DFT results

Calculations on the (041) surface of Pd3Pb3Bi4 (space group Cmcm, orthorhombic) with DFT-r2SCAN yield a work function of 4.1 eV.

With DFT-r2SCAN, we obtain for the (201) surface of cementite-type triiron boride a work function of 4.6 eV.

With DFT-PBEsol, we obtain for the (0001) surface of Hf6Pb3C4 (space group P63/mmc, hexagonal) a work function of 4.7 eV.

With DFT-r2SCAN, we obtain for the (10-10) surface of Sc4Cu7Be (space group P-3m1) a work function of 3.4 eV.

With r2SCAN+rVV10, we obtain for the (001) surface of InTh5Te4 (space group P2/m, monoclinic) a work function of 2.6 eV.

Calculations on the (130) surface of GdAl (space group Pbcm) with DFT-r2SCAN yield a work function of 3.4 eV.

With DFT-r2SCAN, we obtain for the (3-2-12) surface of Y3Pd4 (space group R-3, rhombohedral) a work function of 3.4 eV.

With DFT-r2SCAN, we obtain for the (112) surface of CaRh2ZnP (space group P4/nmm, tetragonal) a work function of 3.9 eV.